Computed values

formula  space group  system  method  remark  result
SrCrMn₂F₈  Cmmm  (100) facet, film 7.0 angstroms in thickness  GGA-PBEsol  not the ground state  surface energy 0.30 J/m²
Ni₇GaP₂  I4/mmm  -  r²SCAN  -  volume 11.4 Å³ per atom
MgEr₂  I4/mmm  (001) facet, film 6.6 angstroms in thickness  PBEsol+SOC  -  density of states within about 0.2 eV of the Fermi level 5.298 states/eV per atom; largest spin moment on one atom 2.171 μB; largest orbital moment on one atom, in size 3.251 μB
Mg₅Bi  P-62m  (10-10) facet, film 9.6 angstroms in thickness  HSE  doubtful: it includes the strain energy of another functional's geometry  surface energy 0.69 J/m²
HfTe  P-6m2  (11-20) facet, film 7.4 angstroms in thickness  GGA-PBEsol  -  ionization energy 3.75 eV
Ag₄Hg₂Sn₂SOTe₆  Cm  -  SevenNet-0 (machine-learned potential)  -  bulk modulus 19 GPa
β-InSe  -  2D form, N = 2 layers  r²SCAN+rVV10  -  electron effective mass 0.17 electron masses
perovskite SrIrO₃  Pnma  -  GGA-PBEsol  -  volume 12.1 Å³ per atom
SrCuNiP₂  I-4m2  Zn at the Ni position, 1 in every 5 substituted  DFT-LDA  -  density of states within about 0.4 eV of the Fermi level 0.310 states/eV per atom
Pd₂NiAu  R-3m  (11-20) facet, film 4.1 angstroms in thickness  AM05  -  density of states within about 0.2 eV of the Fermi level 1.509 states/eV per atom; spin polarisation near the Fermi level -68.93 %; largest spin moment on one atom 0.973 μB
MoCrC  P3m1  (11-20) facet, film 5.9 angstroms in thickness  TASK  -  density of states within about 0.2 eV of the Fermi level 0.654 states/eV per atom; spin polarisation near the Fermi level 29.82 %; largest spin moment on one atom 2.829 μB
Ti₅RhPd₄  P4/mmm  -  r²SCAN-L  doubtful: it includes the strain energy of another functional's geometry  formation energy -0.51 eV per atom